Computed values

Calculations on an osmium adatom on gold (100) with r²SCAN+rVV10 (remark: the adatom is metastable, as it's lower once it enters or rearranges the surface) yield an exchange-reaction energy with a surface atom of -0.538 eV.